First-principles data

| formula | system | theory | remark | log10 γ (reaction probability per gas-phase collision with the surface, no blocking by the layer, 300 °C) |
|---|---|---|---|---|
| HCHO* → HCO* + H* on Ru(0001) at a DMBD precoverage of 1.3 nm⁻² | 1.59 nm² cell, dmbd: 2,3-dimethylbutadiene | harmonic transition-state theory on rev-vdW-DF2 | this method missed its lab check on clean surfaces' barriers; any barrier to entering the layer is left out | 0.0 |
| elementary step N2H4* → NH2NH* + H* on C6H6-covered Mo(110) with 1.7 preadsorbed C6H6 per nm² | slab area 1.75 × 10⁻¹⁴ cm² per cell | harmonic transition-state theory on optB88-vdW//rev-vdW-DF2 | the same calculation in rev-vdW-DF2 missed its lab check on clean surfaces' barriers; any barrier to entering the layer is left out | 0.0 |